## Sn7Ge7Si2 (space group P3m1), -3% biaxial strain in the (10-10) plane
SOGGA results
calculated E_gap: 0.00 eV

## ordered PbSe₀.₇₅Te₀.₂₅ (space group P2/c)
HSE results
calculated E_gap: 0.73 eV

## As2SO2 (space group P1), P1 order with 56% unlike pairs
PBEsol+D3(BJ) results
calculated E_gap: 2.58 eV

## S₄SbSr (space group P1̄)
LDA results
hole eff. mass (directional harmonic avg.): 1.139 m0

## CaCoSb₂ (space group P4/nmm)
r²SCAN results
remark: doubtful
formation energy per atom: -0.49 eV per atom

## CsIn₂KO₂ (space group Cm)
MACE-MPA-0 (machine-learned potential) results
formation energy per atom: -1.12 eV per atom

## Ag₂GeNiSe₄ (space group I4̄), alternating spin-up and spin-down (110) planes
HSE results
maximum spin magnetic moment on a single atom: 1.527 μ_B

## La2PdP2 (space group P63/mmc), at 1.5 GPa
vdW-DF-cx results
DOS within ~0.2 eV of E_F: 0.292 states/eV per atom

## Mo3Pt5 (space group Pmm2)
SG4 results
DOS within ~0.2 eV of E_F: 0.892 states/eV per atom

## Zr2CoNi3Ge3 (space group Amm2), +2% biaxial strain in the (001) plane
HSE results
calculated E_gap: 0.00 eV

## FeCuAl (space group P4/nmm), spins up-up-down-down
GGA-PBEsol results
maximum spin magnetic moment on a single atom: 1.572 μ_B
DOS within ~0.4 eV of E_F: 0.729 states/eV per atom

## BiIn₂IrO₈ (space group Cmmm), +0.8% biaxial strain parallel to (001)
r²SCAN results
volume: 12.9 A^3/atom